Computed values

## monoclinic Ti7ZrPb16O32 [Cm]
r2SCANh results
calculated band gap: 3.59 eV

## orthorhombic AuLiS [Fddd]
r2SCAN+rVV10 results
calculated band gap: 1.63 eV